DFT results

Within DFT (r2SCAN), AlCa3N3 [P63/m, No. 176] is found to have a formation energy of -1.14 eV/atom.
(C6H12N10)Cl2 [P-1, No. 2] was studied in r2SCAN+rVV10, where its formation energy equals -0.14 eV/atom.
MoNb4Zr [C2/m, No. 12] was studied in DFT (r2SCAN), where its formation energy equals 0.01 eV/atom.
Sr2ZnAs2 [P-6m2] was studied in r2SCAN+rVV10, where its formation energy equals -1.00 eV/atom.